Calculations on the band of the bend of OH bonded to Si (mixed with the Si-O stretch of OH bonded to Si; motion of the slab's own bonds; the higher in wavenumber of 2 such; one mode per cell) at the reacting site before the step O-HfCl3* + glycol → O-HfCl2(OCH2CH2OH)* + HCl (earlier: HfCl4 binds at O-H and loses Cl as HCl) on α-cristobalite SiO2(101) surface with 4.9 single silanol groups per nm² (1.6 nm² cell) with r2SCAN+rVV10 (remark: such values missed their lab check in r2SCAN+rVV10) yield a harmonic vibrational wavenumber ν̃ of 972 cm⁻¹.